Calculated properties

| Crystal | Symmetry | Case | Theory | Remark | Result |
|---|---|---|---|---|---|
| a-Ga-Zn-O (cation ratio Ga:Zn = 1:1) | - | O atom (bonded to 2 Ga and 2 Zn; to 2 Ga and 1 Zn without the defect; 3.38 Å from the defect) at an O vacancy (charge +2; the missing O was bonded to 1 Ga and 2 Zn; nearest metals Zn at 1.9 Å, Ga at 2.4 Å, Zn at 2.4 Å, Ga at 2.7 Å and Zn at 2.8 Å) | r²SCAN | such values missed their lab check; a learned potential made the glass | quadrupole coupling C_Q of ¹⁷O -1.41 MHz; field-gradient asymmetry η 0.29 |
| Cu (copper) | Fm3̄m, No. 225 | germanium as a solute on the (100) face, unreconstructed, with the step along [011], on the vicinal (9 -1 1) surface with terraces 11.4 Å wide, one Ge per 7.6 Å of step, with Ge in place of a step-edge Cu atom | GGA-PBEsol | - | height above the unrelaxed step edge 0.00 Å; offset from the unrelaxed step edge towards the lower terrace 0.00 Å; shortest Ge-Cu distance 2.50 Å |
| gaseous OsBr3 | - | name: osmium tribromide | G0W0@ωB97X-D3(BJ)//ωB97X-D3(BJ) | not checked against measurements | binding energy of occupied level 1 (counted from the highest, with levels of like energy grouped) 8.8 eV; binding energy of occupied level 2 (counted from the highest, with levels of like energy grouped) 9.0 eV; binding energy of occupied level 3 (counted from the highest, with levels of like energy grouped) 9.4 eV; binding energy of occupied level 4 (counted from the highest, with levels of like energy grouped) 9.9 eV; binding energy of occupied level 5 (counted from the highest, with levels of like energy grouped) 10.0 eV; binding energy of occupied level 6 (counted from the highest, with levels of like energy grouped) 10.6 eV |
| clean β-Si₃N₄(101̄0) surface | - | C atom (in CH3; bonded to 3 H, and to Si of the surface; one of 2 alike) of reacted InMe3 (split into CH3In (on N) and 2 × CH3 (on Si)), coverage 0.76 per nm² | HSE06 ΔSCF on r2SCAN+rVV10 geometries | not checked against measurements; other products may be lower | core-level C 1s binding-energy shift (relative to C bonded to 3 H and In in gaseous InMe3) 1.00 eV |